Calculated properties

| Compound | System | Functional | Remark | Result |
|---|---|---|---|---|
| amorphous InGaZnO4 with 6.9 OH per nm² | N atom (bonded to 2 C and Sn) of intact adsorbed Sn(NMe2)4, coverage 0.86 per nm² | HSE06 ΔSCF on r2SCAN+rVV10 geometries | not checked against measurements; one small patch, and a learned potential made the glass; the surface is metastable, as it has a lower form; at best metastable, as a reacted form is lower | N 1s core-level shift (CLS) referenced to N with 2 C and one Sn as bonded neighbors in the isolated Sn(NMe2)4 molecule -0.29 eV |
| β-Si3N4(0001) (6.0 NH2/nm², 6.0 NH/nm²) | N atom (in C9H17HfN2; bonded to 2 C and Hf; accepting an H bond from N; one of 2 alike) of the adsorbed product of the step N-H* + HfCp(NMe2)3 → N-Hf(C5H5)(NMe2)2* + HNMe2, areal coverage of 0.67 per square nanometer | HSE06 ΔSCF on r2SCAN+rVV10 geometries | not checked against measurements; the product may have lower forms | XPS N 1s chemical shift referenced to N bonded to 2 C and one Hf in gaseous tris(dimethylamido)cyclopentadienylhafnium -0.96 eV |